Computed values

According to r2SCAN, Ge interstitial in a-Al2O3 (charge +4, Fermi level at mid-gap, mean over cells' lowest sites) (remark: not checked against measurements; a learned potential made the glass) has a dissolution energy relative to bulk Ge of 4.05 eV and an E_sol (ref. free Ge atom) of 0.18 eV.
At the r2SCAN+rVV10 level, one Kr atom in Al2O3 in non-crystalline form (at one cell's lowest site, centred 2.5 Å from the nearest atom of the undisturbed glass, closest contact Kr to O 2.72 Å) (remark: not checked against measurements; a learned potential made the glass; bonds of the glass change) shows a binding energy of the dissolved species in the host (free gas as zero, negative if bound) of 2.20 eV and a zero-point energy (ZPE) contribution to the energy of solution of 0.03 eV.
At the PBEsol on r2SCAN geometries level, an extra Ca atom in hydrogenated amorphous carbon (a-C:H) with 36% H (charge +2, Fermi level at mid-gap, mean over cells' lowest sites) (remark: not checked against measurements; the glass is a bond-switching model; the glass settled further in some cells) shows a dissolution energy relative to bulk Ca of 1.45 eV and an E_sol (ref. free Ca atom) of -0.66 eV.
At the r2SCAN level, interstitial S in Pd (Fm-3m) (most stable site, S next to 6 Pd, S taken from H2S with release of H2) (remark: not checked against measurements; run without spin, though r2SCAN would give the crystal moments) shows a solution energy E_sol excluding zero-point energy of 0.34 eV and a ZPE-corrected solution energy of 0.28 eV.
According to RPBE on r2SCAN geometries, silver replacing nitrogen in N5 Ta4 (I4/m) (the lowest of the inequivalent sites, rich limits set by the pure elements or spontaneous vacancies, ignoring other compounds) (remark: not checked against measurements) has a dissolution energy of Ag from bulk Ag (Ta-rich) of 2.93 eV and a dissolution energy of Ag from bulk Ag (N-rich) of 4.35 eV.
According to r2SCAN, H trapped at a vacancy of Al in Al2 Au1 (Fm-3m) (H next to 1 Au and 1 Al, including the vacancy's formation, H taken from H2 gas, removed Al referred to the pure element) (remark: not checked against measurements) has a solution energy E_sol excluding zero-point energy of 2.23 eV and a ZPE-corrected solution energy of 2.25 eV.
At the RPBE on r2SCAN geometries level, interstitial Cu in Ta (Im-3m) (remark: not checked against measurements) shows a dissolution energy of Cu, referenced to bulk Cu of 3.49 eV.
According to RPBE on r2SCAN geometries, nickel replacing tungsten in Si2 W1 (I4/mmm) (rich limits set by the pure elements or spontaneous vacancies, ignoring other compounds) (remark: not checked against measurements; may not be converged with the cell's size) has a dissolution energy of Ni from bulk Ni (W-rich) of 1.60 eV and a dissolution energy of Ni from bulk Ni (Si-rich) of 0.69 eV.